With r²SCAN+rVV10, we obtain for pseudomorphic W on Al(110) (3 monolayers) a work function, φ of 4.38 eV, a minimum first-layer–substrate Al distance of 2.76 Å, a magnitude of the Hirshfeld spin population N↑ − N↓ per atom in the top layer of 0.00 μB and a d-band center of the top layer relative to the Fermi level of 0.14 eV.
Calculations on a free-standing 0.57 nm thick (110) film of copper dialuminide in I4/mcm (5 atomic layers, both faces Al-terminated and cut 1.35 Å above the next Al layer, with 4.9 F atoms/nm² adsorbed in an ordered layer on the top face) with RPBE on rescaled r²SCAN geometries (remark: this method missed its lab check on elements' work functions) yield an electron work function W, mean of the top and bottom sides of 4.32 eV.